LAK run on Hf2Zr4CO2 (C2/m, no. 12) (remark: doubtful: it includes the strain energy of another functional's geometry) finished: mixing energy relative to Zr6CO2 and Hf6CO2 in the P-31m structure = -1.808 meV atom⁻¹